Computed values

Formula; Symmetry; System; Theory; Result
RaPtSi (110) surface; P213; -; r2SCAN meta-GGA; E_surf 0.78 J/m²
ZnSnS3; Cmc21; -; r2SCAN+rVV10; formation energy -0.60 eV per atom
Y2MgNiCd; Cmcm; -; r2SCAN meta-GGA; mean atomic volume 23.2 Å^3/atom
Na2ZrI6; R-3; -; HSE06 hybrid DFT; calculated E_g^dir 2.67 eV
Na4BaO3; C2/m; -; r2SCAN meta-GGA; mean atomic volume 16.0 Å^3/atom
ThIr5; P6/mmm; (10-10) surface; GGA-PBE; E_surf 1.88 J/m²
SrLa2Rh3Si3; Pmmn; -; r2SCAN+rVV10; "formation energy ΔE_cp relative to the most competing phases 48 meV atom⁻¹; N(E_F) 0.37 per eV per atom"
La3InB (110) surface; Pm-3m; -; GGA-PBE; E_surf 0.77 J/m²